Relaxed structures from a DFT study of interstitial H near the interface of SiO2 on the polar faces of Al0.25Ga0.75N

They can include metastable forms and reference structures, such as a clean host or a free molecule. Learned potentials proposed many of the starting structures, and made any amorphous part.

A periodic cell (Al40Ga118H13N150O146Si66, charge -1), relaxed in HSE06:
533
Lattice="11.0371 11.4701 0 -11.9201 11.4701 0 0.8757 -0.6175 24.9292" pbc="T T T"
N -2.986 7.174 0.498
N 2.309 8.837 0.464
N -3.4 18.675 0.51
N 1.854 20.301 0.454
N -6.857 11.057 0.581
N 4.627 11.074 0.613
N -2.062 4.162 0.706
N 0.172 6.441 0.73
N -6.061 7.924 0.699
N 5.421 7.955 0.722
N -2.496 15.622 0.732
N 2.85 17.179 0.744
N -0.279 17.909 0.74
N 3.283 5.757 0.83
N -3.703 10.326 0.842
N -4.695 13.388 0.84
N 5.802 16.361 0.761
N 1.053 3.397 0.883
N -0.721 9.561 0.852
N 7.79 10.329 0.873
N -10.039 11.88 0.876
N 1.444 11.879 0.879
N -1.55 12.602 0.945
N 6.79 13.379 0.889
N -7.775 14.181 0.912
N 0.602 14.856 0.871
N -1.157 21.044 0.866
N -1.101 1.141 0.95
N 3.697 14.164 0.968
Ga -1.182 7.706 1.234
Ga -7.388 9.301 1.218
Ga 4.1 9.312 1.239
Ga -3.445 5.407 1.263
Ga 1.915 7.045 1.318
Ga -4.263 8.516 1.306
Ga 7.224 8.51 1.338
Al -10.419 10.065 1.297
Al 1.057 10.062 1.293
Ga -5.133 11.575 1.336
Ga -8.164 12.341 1.288
Ga 3.305 12.32 1.331
Ga -3.841 16.906 1.302
Ga 1.479 18.5 1.284
Ga -1.616 19.192 1.259
Ga -2.46 2.399 1.425
Ga -0.309 4.697 1.367
Al -1.997 10.854 1.436
Ga 6.357 11.558 1.372
Ga -2.917 13.868 1.427
Ga -6.001 14.682 1.444
Ga 2.349 15.437 1.448
Ga -0.758 16.16 1.373
N -5.631 16.488 1.387
Al 4.577 17.639 1.389
Al 0.603 1.658 1.473
Ga 2.816 3.982 1.465
Al 4.996 6.243 1.493
Al 9.494 10.862 1.458
Al 0.15 13.119 1.47
Ga 5.471 14.64 1.516
N -1.21 7.724 3.217
N -7.369 9.23 3.221
N 4.101 9.26 3.245
N 1.102 9.99 3.212
N -1.62 19.215 3.236
N 0.672 21.46 3.212
N 0.632 1.65 3.335
N -0.306 4.696 3.309
N -3.441 5.452 3.252
N 1.945 7.035 3.299
N -4.319 8.485 3.256
N 7.166 8.497 3.287
N -2.034 10.794 3.311
N 9.452 10.805 3.329
N -5.14 11.555 3.29
N 6.337 11.569 3.322
N -8.194 12.329 3.271
N 3.286 12.338 3.302
N 0.19 13.116 3.333
N -0.718 16.161 3.314
N -3.763 16.961 3.315
N 4.569 17.691 3.288
N 1.54 18.489 3.27
N 2.815 4.006 3.394
N 4.932 6.317 3.384
N -2.939 13.878 3.367
N 8.538 13.883 3.367
N -6.02 14.615 3.407
N 5.474 14.681 3.427
N 2.379 15.471 3.379
Al -5.588 16.463 3.657
Ga -2.083 4.216 3.936
Ga 0.155 6.492 3.894
Ga -2.967 7.228 3.894
Al -6.054 7.994 3.863
Al 5.419 8.027 3.914
Al 2.385 8.772 3.904
Ga -0.697 9.503 3.861
Ga -3.821 10.278 3.907
Ga 7.666 10.282 3.93
Ga -6.901 11.032 3.902
Ga 4.575 11.037 3.933
Ga -9.957 11.806 3.874
Ga 1.511 11.802 3.884
Ga -1.596 12.595 3.929
Ga 9.891 12.602 3.939
Ga -7.781 14.125 3.949
Al 5.883 16.451 3.928
Al 2.825 17.225 3.917
Ga -0.27 17.958 3.887
Ga -3.38 18.715 3.932
Al 1.95 20.235 3.888
Ga -1.123 20.984 3.875
Ga 1.04 3.442 3.958
Al 3.244 5.773 3.951
Ga -4.715 13.346 3.965
Ga 6.775 13.35 3.98
Ga 3.688 14.132 3.959
Ga 0.603 14.906 3.96
Ga -2.499 15.684 3.956
N -5.587 16.451 5.728
N 3.218 5.762 5.847
N -2.955 7.251 5.849
N -6.06 8.03 5.776
N 5.424 8.058 5.816
N 2.407 8.75 5.832
N -0.702 9.515 5.812
N -9.975 11.816 5.823
N 1.502 11.815 5.831
N 5.887 16.449 5.823
N 2.797 17.231 5.821
N 1.968 20.214 5.816
N -1.136 20.993 5.824
N 0.993 3.448 5.889
N -2.036 4.221 5.883
N 0.181 6.458 5.869
N -3.854 10.311 5.869
N 7.63 10.324 5.888
N -6.877 11.013 5.875
N 4.601 11.022 5.9
N -1.594 12.582 5.866
N 9.883 12.59 5.875
N -4.72 13.308 5.906
N 6.755 13.318 5.916
N -7.807 14.122 5.894
N 3.679 14.126 5.899
N 0.564 14.916 5.891
N -2.461 15.68 5.9
N -0.248 17.928 5.864
N -3.386 18.741 5.88
Ga 5.036 6.238 6.447
Al 1.926 6.991 6.437
Al -7.33 9.262 6.441
Ga -2.047 10.784 6.441
Ga -6.011 14.69 6.435
Al 1.491 18.458 6.424
Ga 0.624 1.626 6.471
Ga 2.784 3.961 6.455
Al -0.293 4.701 6.458
Ga -3.396 5.47 6.518
Ga -1.177 7.749 6.46
Ga -4.302 8.513 6.489
Ga 7.183 8.521 6.512
Al 4.146 9.267 6.467
Ga 1.055 10.039 6.456
Ga 9.438 10.788 6.453
Al -5.152 11.565 6.474
Al 6.328 11.565 6.491
Ga -8.213 12.318 6.472
Ga 3.26 12.318 6.485
Ga 0.177 13.096 6.472
Ga -2.935 13.868 6.452
Ga 8.546 13.873 6.461
Ga 5.46 14.664 6.493
Ga 2.345 15.434 6.46
Al -0.729 16.171 6.461
Ga -3.858 16.934 6.47
Ga 4.574 17.725 6.499
Ga -1.608 19.222 6.47
Ga 0.623 21.512 6.453
N -0.294 4.669 8.343
N 1.927 6.97 8.342
N -0.728 16.142 8.345
N 1.495 18.435 8.33
N 0.654 1.58 8.417
N 2.81 3.921 8.392
N -1.203 7.775 8.408
N -7.294 9.234 8.357
N 4.179 9.242 8.377
N -10.406 10.1 8.421
N 1.065 10.1 8.423
N -2.038 10.769 8.38
N 9.444 10.772 8.391
N -5.158 11.578 8.373
N 6.322 11.583 8.388
N -8.244 12.356 8.429
N 3.233 12.36 8.441
N 0.211 13.051 8.417
N -2.939 13.854 8.374
N 8.539 13.858 8.381
N -6.049 14.707 8.415
N 5.427 14.702 8.448
N 2.374 15.393 8.396
N -3.884 16.919 8.448
N -1.634 19.247 8.416
N -3.441 5.447 8.471
N -6.413 6.249 8.495
N 5.069 6.251 8.475
N -4.343 8.484 8.457
N 7.14 8.491 8.476
Ga 0.115 6.465 8.936
Ga 2.383 8.771 8.913
Al -7.793 14.152 8.916
Al 3.678 14.151 8.941
Ga -0.319 17.936 8.937
Ga 1.947 20.237 8.903
Ga 1.038 3.393 9.031
Ga -2.06 4.168 9.017
Ga 3.291 5.687 9.007
Ga -3.82 10.287 8.988
Ga 7.663 10.287 9.004
Ga -6.914 11.044 9.012
Ga 4.565 11.046 9.028
Al -9.958 11.844 9.041
Al 1.515 11.843 9.043
Ga -1.61 12.575 8.961
Ga 9.874 12.576 8.969
Ga -4.715 13.388 8.997
Ga 6.77 13.384 9.023
Ga 0.594 14.864 9.033
Ga -2.507 15.642 8.996
Ga 2.842 17.157 9.026
Ga -2.965 7.243 9.099
Al -6.053 8.01 9.141
Al 5.426 8.006 9.138
Ga -0.702 9.54 9.069
Al -5.596 16.427 9.109
Al 5.882 16.425 9.133
Ga -3.404 18.707 9.092
Ga -1.137 21.011 9.072
N 2.36 8.693 10.849
N -7.828 14.195 10.756
N 3.647 14.196 10.778
N 1.923 20.161 10.838
N -2.043 4.106 10.928
N 0.156 6.488 10.862
N -3.784 10.291 10.906
N 7.697 10.295 10.921
N -1.619 12.586 10.865
N 9.861 12.589 10.873
N -2.486 15.577 10.912
N -0.28 17.959 10.862
N 0.994 3.309 10.978
N 3.209 5.724 10.997
N -2.942 7.241 11.04
N -6.947 11.021 11.003
N 4.532 11.023 11.018
N -9.925 11.859 10.995
N 1.55 11.857 10.995
N -4.666 13.385 10.954
N 6.814 13.386 10.973
N 0.553 14.78 10.979
N 2.766 17.195 11.011
N -3.382 18.711 11.038
Al 1.882 6.953 11.14
N -6.134 8.077 11.136
N 5.344 8.079 11.136
N -0.652 9.578 11.069
N -5.605 16.403 11.083
N 5.874 16.401 11.095
N -1.088 21.05 11.073
Al 1.44 18.427 11.155
Al 0.551 1.54 11.55
Ga -0.277 4.672 11.516
Ga -2.046 10.832 11.52
Ga 9.437 10.832 11.529
Ga -5.126 11.584 11.498
Ga 6.354 11.584 11.518
Ga -8.114 12.472 11.479
Ga 3.358 12.468 11.485
Al 0.106 13.01 11.543
Al -2.899 13.841 11.529
Al 8.583 13.839 11.544
Ga -0.724 16.143 11.509
Ga 2.756 3.893 11.626
Al -7.534 9.333 11.641
Ga -10.299 10.05 11.553
Ga 1.174 10.049 11.555
Ga -6.098 14.553 11.551
Ga 5.38 14.551 11.573
Ga 2.306 15.364 11.644
Ga -3.76 16.874 11.646
Ga -3.317 5.407 11.655
Ga -1.145 7.737 11.732
Ga -4.259 8.542 11.667
Ga 7.22 8.539 11.671
Al 3.944 9.331 11.651
Ga -1.586 19.207 11.729
Ga 4.974 6.216 11.782
Ga 4.533 17.685 11.793
O -6.858 13.45 13.013
O 4.633 13.459 13.032
H 2.815 3.783 13.15
O -8.794 9.708 13.099
O 2.69 9.714 13.113
O 0.231 0.946 13.165
O -0.208 12.418 13.157
O -2.608 13.603 13.222
O 8.869 13.599 13.236
H 2.361 15.257 13.168
O -0.554 16.608 13.249
H -1.383 19.319 13.25
O -0.109 5.135 13.256
H -0.945 7.849 13.252
O -4.987 11.397 13.269
O 6.492 11.401 13.288
O -2.797 5.25 13.376
O -3.951 8.917 13.434
O 7.521 8.917 13.441
O -3.241 16.703 13.367
O 4.969 6.06 13.614
O 4.54 17.503 13.622
O -2.399 11.04 13.704
O 9.079 11.037 13.722
Si -1.627 12.55 13.927
Si 9.852 12.546 13.94
Si -3.98 10.41 14.011
Si 7.496 10.407 14.027
Si -1.41 5.226 14.183
Si -1.854 16.694 14.178
Si -6.733 13.723 14.624
Si 4.759 13.728 14.643
O 2.834 19.14 14.64
O 3.258 7.682 14.67
Si -8.482 9.247 14.673
Si 2.998 9.263 14.691
O -5.563 14.865 14.77
O 5.931 14.868 14.79
O -7.103 10.024 14.917
O 4.383 10.029 14.935
Si 4.131 6.341 14.957
Si 3.701 17.803 14.962
O -8.207 14.157 15.133
O 3.284 14.161 15.149
O -1.33 3.991 15.218
O 2.993 5.202 15.211
O -1.399 6.534 15.175
O -1.758 15.463 15.216
O 2.561 16.672 15.236
O -1.856 18.005 15.164
O -0.857 1.447 15.476
O -4.557 10.47 15.532
O -6.327 12.464 15.538
O -1.296 12.916 15.462
O 6.92 10.468 15.55
O 5.162 12.47 15.558
O 1.143 3.22 15.665
O 0.711 14.685 15.68
Si 2.676 3.729 15.797
O -9.626 9.496 15.79
O 1.868 9.541 15.818
Si -6.103 10.899 15.834
Si 2.244 15.196 15.819
O -3.735 5.562 15.903
Si 5.376 10.903 15.857
O -4.187 17.025 15.888
Si -0.42 2.938 15.997
Si -0.855 14.402 15.993
Si -4.814 15.512 16.062
Si 6.675 15.519 16.081
O -6.435 6.544 16.334
O 5.034 6.535 16.329
Si -2.541 6.64 16.293
Si -3 18.109 16.281
O -2.851 8.234 16.534
O 8.598 8.233 16.516
O -1.032 21.069 16.634
O -0.573 9.633 16.657
O -3.79 14.446 16.714
O 7.693 14.457 16.746
Si 0.495 20.795 17.134
Si 0.957 9.378 17.166
O -6 15.7 17.152
O 5.484 15.711 17.166
Si 9.441 9.353 17.345
O -6.552 10.538 17.332
O 2.953 3.781 17.365
Si -2.021 9.366 17.36
O 4.91 10.556 17.357
O 2.523 15.241 17.387
O -0.857 3.037 17.566
O -2.899 10.704 17.636
O 8.596 10.712 17.63
O -1.305 14.485 17.558
Si 5.577 5.726 17.662
O -2.021 6.147 17.744
Si 5.14 17.208 17.671
O -2.476 17.627 17.733
O 1.074 7.923 17.918
O 0.597 19.339 17.884
Si -2.407 2.941 18.076
Si -2.861 14.4 18.051
O -10.064 10.46 18.203
O 1.421 10.523 18.236
O -4.567 6.249 18.499
O 6.903 6.244 18.485
Si 3.111 4.584 18.733
O 4.373 5.601 18.722
O 3.933 17.084 18.727
Si 2.679 16.054 18.75
O -2.082 20.338 18.84
Si -3.055 5.75 18.927
O -1.61 8.895 18.856
Si -6.559 10.97 18.886
Si 4.935 10.993 18.911
O -3.066 13.026 18.852
O 8.447 13.03 18.87
Si -3.506 17.214 18.915
O 1.813 5.519 18.973
Si -3.471 11.479 18.963
Si 8.028 11.484 18.961
O -3.338 15.604 19.032
O 1.373 16.977 18.985
O -2.897 4.138 19.069
O -7.463 12.312 19.054
O 4.043 12.337 19.11
O -5.042 11.368 19.2
O 6.457 11.391 19.185
Si 1.378 7.047 19.277
Si 0.907 18.499 19.266
O -7.059 9.676 19.743
Si -10.259 11.047 19.712
O 2.039 1.142 19.837
O 3.371 3.384 19.773
O 4.45 9.71 19.795
Si 1.243 11.069 19.766
O 2.946 14.872 19.804
O 2.616 7.78 20.009
O 1.669 12.613 19.983
Si -8.396 13.264 19.997
O 2.114 19.277 19.994
Si 3.149 13.297 20.081
Si -1.53 9.825 20.189
Si 9.933 9.795 20.173
O -0.29 10.848 20.185
O 11.178 10.809 20.15
O -2.574 6.474 20.28
O 0.094 6.881 20.272
O -2.822 10.771 20.268
O 8.653 10.756 20.266
O -3.032 17.924 20.277
O -0.374 18.319 20.261
Si -8.232 9.085 20.704
Si 3.274 9.073 20.721
O 2.138 10.219 20.802
O -9.332 10.27 20.779
Si -1.299 7.108 21.058
Si -1.761 18.555 21.057
O -1.443 8.7 21.323
H -4.876 15.449 21.251
O -1.894 20.15 21.312
O -7.718 13.225 21.448
O 3.922 13.344 21.492
O -6.293 11.018 22.055
O 5.356 11.205 22.12
O -7.884 8.605 22.221
O 3.648 8.627 22.241
Si -6.761 12.482 22.491
O -1.395 6.446 22.559
Si 4.818 12.625 22.607
O -1.853 17.911 22.566
Ga -4.908 15.032 22.727
O -5.496 13.269 23.06
O -5.336 8.6 23.164
O 6.12 8.62 23.215
O 0.033 4.292 23.313
O 1.608 7.267 23.267
O 4.903 15.648 23.263
O -0.518 15.777 23.32
O 1.092 18.761 23.281
O -1.255 1.938 23.394
O -2.679 4.116 23.416
O 2.859 4.627 23.428
O -4.084 6.234 23.416
O -1.699 13.39 23.392
O 6.012 13.416 23.37
O 2.299 16.158 23.38
O -4.488 17.748 23.428
O 1.55 0.869 23.518
O 4.74 6.52 23.539
Ga -5.479 10.341 23.514
O -3.738 10.872 23.541
O 1.112 12.324 23.518
O -2.747 8.314 23.581
Si 2.723 8.362 23.57
O 8.755 8.353 23.582
O -1.154 10.351 23.636
Ga 6.027 10.361 23.557
O 10.34 10.365 23.646
O 7.764 10.909 23.605
O -3.263 15.454 23.597
O 4.229 18.061 23.561
Si 2.239 19.829 23.558
Ga 1.293 5.521 23.719
Si -2.526 6.728 23.686
O -9.475 9.848 23.678
O 2.038 9.851 23.681
O -7.8 12.092 23.736
O 3.69 12.134 23.743
Ga 6.585 15.195 23.741
O -6.401 15.534 23.719
Ga 0.725 17.018 23.716
Si -2.956 18.239 23.71
Si -1.243 3.478 23.82
Ga -0.193 0.604 23.902
Si -5.335 7.212 23.856
Si 6.17 7.21 23.878
Ga -0.638 12.062 23.897
Si -1.769 14.924 23.854
Si 3.752 16.532 23.875
Si 4.301 5.011 23.982
Si -2.625 9.846 24.002
Si 8.874 9.868 24.036
Si -9.211 11.396 24.05
Si 2.289 11.405 24.051
H -3.826 12.764 24.745
H 1.973 2.768 24.79
H 0.101 9.043 24.762
H 7.627 12.727 24.795
H -6.833 13.674 24.829
H 1.504 14.227 24.777
H -0.34 20.523 24.777
H 4.661 13.585 24.885
